Crystal	System	Theory	Remark	E_B(Si 2p3/2) (adsorbate-free surface E_vac = 0, calibrated to one experimental line) [eV]	Binding energy offset of the silicon 2p3/2 photoemission peak from the substrate's own peak [eV]	Initial-state contribution to the substrate-referenced silicon 2p3/2 binding-energy shift [eV]	Final-state contribution to the Si 2p3/2 core-level shift relative to the substrate peak [eV]
bare Si(100), with buckled dimers (p(2×2))	surface Si atom (bonded to 3 Si, and to N of the adsorbate; 0.4 Å below the adsorbate-free surface's top heavy atom) beside reacted SiH2(NHtBu)2 (split into C8H21N2Si (on Si) and H (on Si)), coverage 0.42 per nm²	r2SCAN ΔSCF on r2SCAN+rVV10 geometries	its lab check passed, but had no case like this; other products may be lower	104.98	0.73	0.61	0.12